{"compound": "Ba₃₁O₃₀(OH)Cl", "space_group": "I4mm, tetragonal", "method": "r²SCAN", "shear modulus μ [GPa]": 33, "modulus of elasticity [GPa]": 85}
{"compound": "MgZnAs2", "space_group": "P21/c", "method": "r2SCAN+rVV10", "bulk modulus K [GPa]": 65}